Computed values

MACE-MPA-0 (machine-learned potential) run on Nb2C (niobium hemicarbide) in Pnma, Ge substituting for C (GeC), sublattice concentration 1/8 finished: energy of substitution = 3.17 eV
r2SCAN run on BaNb4O6 in Cmmm, Cl substituting for O (4-fold site), 1 in 18 finished: energy of substitution = 5.78 eV
PBEsol run on Co3Se4 (tricobalt tetraselenide) in I41/amd, P substituting for Se (PSe), sublattice concentration 1/16 finished: energy of substitution = 0.12 eV
r²SCAN+D3(BJ)-ATM run on HfSn2SiO8 in I-4m2, Al substituting for Si (AlSi), sublattice concentration 1/4 finished: energy of substitution = 2.68 eV